Relaxed structures from a DFT study of Sn at the coincidence interface of Ru(0001) with Si-terminated 3C-SiC(111)

They can include metastable forms and reference structures, such as a clean host or a free molecule. Learned potentials proposed many of the starting structures, and made any amorphous part.

A slab (C36Ru84Si36Sn, net moment 4.7 μB), relaxed in r2SCAN with the first 30 atoms held:
157
Lattice="8.1126 4.6838 0 -8.1126 4.6838 0 0 0 35.72" pbc="T T F"
Si 0.049 0.054 14.022
Si -2.673 1.611 14.022
Si 2.736 1.611 14.022
Si -5.365 3.158 14.022
Si 0.044 3.159 14.022
Si 5.453 3.158 14.022
Si -2.655 4.737 14.022
Si 2.754 4.737 14.022
Si 0.032 6.295 14.022
C 0.943 1.608 14.496
C -1.761 6.291 14.496
C 3.647 6.291 14.496
C -1.761 3.169 14.671
C 3.648 3.169 14.671
C -4.466 4.73 14.707
C 0.943 4.73 14.707
C 6.351 4.73 14.707
C 0.943 7.853 14.671
Ru -1.768 1.61 16.535
Ru -5.817 3.943 16.535
Ru -0.408 3.943 16.535
Ru 5 3.943 16.535
Ru -3.108 3.953 16.535
Ru 2.301 3.953 16.535
Ru -4.472 6.295 16.535
Ru 0.937 6.294 16.535
Ru -0.404 8.637 16.535
Ru 0.943 1.608 16.589
Ru -1.761 6.291 16.589
Ru 3.647 6.291 16.589
Sn -0.858 4.729 4.38
Si 0.041 0.046 6.471
Si 2.748 1.609 6.471
Si -5.366 3.169 6.471
Si 0.013 3.22 6.45
Si -2.604 4.729 6.45
Si 0.014 6.241 6.45
Si -2.652 1.622 6.559
Si 5.459 3.156 6.559
Si 2.729 4.729 6.558
C 0.933 1.627 7.032
C -4.442 4.73 7.037
C 0.933 7.833 7.037
C -1.765 3.16 7.149
C 3.646 3.166 7.09
C 0.954 4.73 7.15
C 6.356 4.73 7.091
C -1.766 6.301 7.144
C 3.646 6.295 7.084
Si 0.939 1.615 8.961
Si -1.763 3.165 9.021
Si 3.645 3.164 9.005
Si -4.456 4.73 8.967
Si 0.948 4.73 9.022
Si 6.357 4.73 9.006
Si -1.763 6.295 9.015
Si 3.645 6.296 8.998
Si 0.939 7.845 8.966
C -0.849 1.606 9.61
C -3.57 3.169 9.609
C 1.843 3.159 9.61
C -6.27 4.733 9.566
C -0.862 4.734 9.622
C 4.547 4.733 9.603
C -3.564 6.288 9.609
C 1.848 6.298 9.609
C -0.855 7.852 9.609
Si -0.851 1.606 11.507
Si -3.569 3.169 11.507
Si 1.843 3.161 11.507
Si -6.27 4.733 11.487
Si -0.862 4.733 11.514
Si 4.547 4.733 11.506
Si -3.564 6.289 11.507
Si 1.848 6.297 11.507
Si -0.856 7.851 11.507
C 0.036 0.034 12.113
C -2.646 1.606 12.112
C 2.76 1.602 12.113
C -5.374 3.187 12.113
C 0.037 3.183 12.117
C 5.445 3.182 12.112
C -2.673 4.718 12.117
C 2.736 4.718 12.112
C 0.058 6.29 12.117
Ru -3.1 2.398 18.617
Ru -0.416 2.395 18.618
Ru 2.308 2.398 18.617
Ru -7.163 4.721 18.618
Ru -4.461 4.734 18.62
Ru -1.755 4.721 18.618
Ru 0.948 4.733 18.62
Ru 3.654 4.721 18.618
Ru 6.356 4.734 18.62
Ru -3.12 7.079 18.618
Ru -0.396 7.082 18.617
Ru 2.289 7.079 18.618
Ru -1.752 1.613 20.745
Ru -5.81 3.955 20.746
Ru -3.105 3.955 20.745
Ru -0.402 3.955 20.746
Ru 2.304 3.955 20.745
Ru 5.007 3.955 20.746
Ru -4.456 6.297 20.746
Ru 0.952 6.297 20.745
Ru -0.401 8.639 20.745
Ru 0.951 1.613 20.759
Ru -1.753 6.297 20.759
Ru 3.655 6.297 20.759
Ru -3.098 2.398 22.89
Ru -0.399 2.398 22.89
Ru 2.311 2.398 22.89
Ru -7.157 4.735 22.89
Ru -4.453 4.738 22.896
Ru -1.749 4.735 22.89
Ru 0.956 4.738 22.896
Ru 3.659 4.735 22.89
Ru 6.364 4.738 22.896
Ru -3.104 7.082 22.89
Ru -0.393 7.082 22.89
Ru 2.305 7.082 22.89
Ru -1.744 1.619 25.027
Ru 0.96 1.618 25.026
Ru -5.801 3.96 25.027
Ru -3.096 3.96 25.027
Ru -0.393 3.96 25.027
Ru 2.313 3.96 25.027
Ru 5.016 3.96 25.027
Ru -4.449 6.303 25.027
Ru -1.745 6.302 25.026
Ru 0.96 6.303 25.027
Ru 3.664 6.302 25.026
Ru -0.391 8.644 25.027
Ru -3.092 2.402 27.163
Ru -0.388 2.402 27.163
Ru 2.316 2.402 27.163
Ru -7.149 4.744 27.163
Ru -4.444 4.744 27.166
Ru -1.74 4.744 27.163
Ru 0.964 4.744 27.166
Ru 3.668 4.744 27.163
Ru 6.373 4.744 27.166
Ru -3.092 7.086 27.163
Ru -0.388 7.085 27.163
Ru 2.317 7.086 27.163
Ru -1.739 1.623 29.209
Ru 0.965 1.622 29.211
Ru -5.796 3.964 29.209
Ru -3.09 3.963 29.209
Ru -0.387 3.964 29.209
Ru 2.318 3.963 29.209
Ru 5.021 3.964 29.209
Ru -4.443 6.307 29.209
Ru -1.739 6.306 29.211
Ru 0.966 6.307 29.209
Ru 3.669 6.306 29.211
Ru -0.386 8.647 29.209

A slab (C36Ru83Si36Sn, net moment 8.7 μB), relaxed in r2SCAN with the first 30 atoms held:
156
Lattice="8.1126 4.6838 0 -8.1126 4.6838 0 0 0 35.72" pbc="T T F"
Si 0.049 0.054 14.022
Si -2.673 1.611 14.022
Si 2.736 1.611 14.022
Si -5.365 3.158 14.022
Si 0.044 3.159 14.022
Si 5.453 3.158 14.022
Si -2.655 4.737 14.022
Si 2.754 4.737 14.022
Si 0.032 6.295 14.022
C 0.943 1.608 14.496
C -1.761 6.291 14.496
C 3.647 6.291 14.496
C -1.761 3.169 14.671
C 3.648 3.169 14.671
C -4.466 4.73 14.707
C 0.943 4.73 14.707
C 6.351 4.73 14.707
C 0.943 7.853 14.671
Ru -1.768 1.61 16.535
Ru -5.817 3.943 16.535
Ru -0.408 3.943 16.535
Ru 5 3.943 16.535
Ru -3.108 3.953 16.535
Ru 2.301 3.953 16.535
Ru -4.472 6.295 16.535
Ru 0.937 6.294 16.535
Ru -0.404 8.637 16.535
Ru 0.943 1.608 16.589
Ru -1.761 6.291 16.589
Ru 3.647 6.291 16.589
Si 0.041 0.045 6.496
Si -2.661 1.607 6.496
Si 2.747 1.608 6.496
Si -5.367 3.17 6.496
Si 0.041 3.17 6.496
Si 5.45 3.17 6.496
Si -2.663 4.729 6.496
Si 2.745 4.729 6.496
Si 0.043 6.291 6.496
C 0.943 1.608 7.087
C -1.761 3.169 7.093
C 3.647 3.169 7.093
C -4.465 4.73 7.093
C 0.943 4.73 7.093
C 6.352 4.73 7.093
C -1.761 6.292 7.087
C 3.647 6.291 7.087
C 0.943 7.853 7.093
Si 0.943 1.608 8.992
Si -1.761 3.169 8.998
Si 3.647 3.169 8.998
Si -4.465 4.73 8.999
Si 0.943 4.73 8.999
Si 6.351 4.73 8.999
Si -1.761 6.292 8.992
Si 3.647 6.291 8.992
Si 0.943 7.853 8.998
C -0.856 1.608 9.606
C -3.565 3.165 9.606
C 1.843 3.165 9.606
C -6.271 4.733 9.606
C -0.862 4.733 9.606
C 4.546 4.733 9.606
C -3.56 6.292 9.606
C 1.849 6.292 9.606
C -0.861 7.849 9.606
Si -0.856 1.608 11.506
Si -3.565 3.166 11.506
Si 1.843 3.166 11.505
Si -6.27 4.733 11.506
Si -0.862 4.733 11.506
Si 4.547 4.733 11.506
Si -3.56 6.292 11.506
Si 1.848 6.292 11.506
Si -0.861 7.849 11.506
C 0.032 0.034 12.114
C -2.647 1.605 12.114
C 2.761 1.606 12.114
C -5.373 3.184 12.114
C 0.036 3.183 12.114
C 5.444 3.183 12.114
C -2.672 4.718 12.114
C 2.736 4.718 12.114
C 0.057 6.289 12.114
Ru -3.106 2.394 18.618
Ru -0.42 2.391 18.613
Ru 2.303 2.394 18.613
Ru -7.169 4.719 18.614
Ru -4.468 4.73 18.621
Ru -1.76 4.718 18.619
Ru 0.942 4.729 18.621
Ru 3.648 4.718 18.619
Ru 6.351 4.73 18.621
Ru -3.125 7.075 18.618
Ru -0.401 7.078 18.618
Ru 2.284 7.075 18.618
Ru -1.762 1.604 20.742
Ru -5.821 3.949 20.742
Ru -3.118 3.948 20.745
Ru -0.412 3.947 20.743
Ru 2.29 3.947 20.742
Ru 4.996 3.948 20.746
Ru -4.469 6.288 20.742
Ru 0.941 6.288 20.745
Ru -0.413 8.633 20.742
Ru 0.94 1.606 20.775
Ru -1.764 6.289 20.758
Ru 3.644 6.29 20.758
Ru -3.116 2.386 22.886
Ru -0.416 2.386 22.888
Ru 2.291 2.386 22.887
Ru -7.175 4.725 22.888
Ru -4.472 4.726 22.907
Ru -1.767 4.723 22.886
Ru 0.937 4.726 22.907
Ru 3.641 4.724 22.886
Ru 6.346 4.727 22.907
Ru -3.121 7.07 22.886
Ru -0.413 7.07 22.886
Ru 2.287 7.071 22.886
Ru -1.768 1.605 25.023
Ru 0.937 1.603 25.04
Ru -5.826 3.945 25.023
Ru -3.123 3.947 25.033
Ru -0.416 3.944 25.023
Ru 2.289 3.943 25.023
Ru 4.996 3.947 25.034
Ru -4.474 6.289 25.023
Ru -1.768 6.287 25.02
Ru 0.936 6.284 25.033
Ru 3.641 6.287 25.019
Ru -0.414 8.629 25.023
Ru -0.411 2.382 27.134
Ru 2.284 2.381 27.134
Ru -7.176 4.73 27.135
Ru -3.122 2.383 27.155
Ru -4.476 4.729 27.171
Ru -1.768 4.727 27.155
Ru 0.937 4.72 27.171
Ru 3.642 4.728 27.156
Ru 6.351 4.729 27.172
Ru -3.117 7.068 27.156
Ru -0.417 7.067 27.155
Ru 2.29 7.067 27.155
Ru -1.84 1.605 29.226
Ru -5.792 3.885 29.226
Ru -3.127 3.948 29.211
Ru 4.999 3.949 29.212
Ru -0.452 4.003 29.226
Ru 2.324 4.003 29.226
Ru -4.403 6.288 29.226
Ru -1.769 6.286 29.202
Ru 0.936 6.279 29.211
Ru 3.639 6.287 29.202
Ru -0.451 8.565 29.226
Sn 0.934 1.602 29.691
